Computed values

When a Hf-for-La substitution (HfLa) in La2Ru3Ni [R-3m] (substitution level 1/8) is calculated with r2SCAN, the a-axis lattice constant is 5.301 Å, the c lattice constant is 13.22 Å, the average distance from the dopant site to its 16 nearest neighbors is 3.083 Å and the relative variation of the volume per atom is -1.768 %.
We ran HSE06 on LiVOsSn [F-43m] and found that its a-axis lattice constant is 6.157 Å, its density is 10.44 g cm⁻³, its average nearest-neighbour interatomic distance is 2.666 Å and its average distance from Sn to its 8 nearest neighbors is 2.666 Å.
When Li substituting for Cu in YScAgCu [P4mm] (1 in 8) is calculated with r2SCAN, the a-axis lattice constant is 3.424 Å, the c lattice constant is 6.978 Å, the average distance from the dopant site to its 13 nearest neighbors is 3.112 Å and the relative variation of the volume per atom is 0.961 %.
We ran r2SCAN on a Zr-for-Al substitution (ZrAl) (6-fold site) in delta-Pd2Al3 (Zr doping level: 3.7%) and found that its a-axis lattice constant is 4.248 Å, its c lattice constant is 5.163 Å, its average distance from the dopant site to its 6 nearest neighbors is 2.666 Å and its relative variation of the volume per atom is 1.493 %.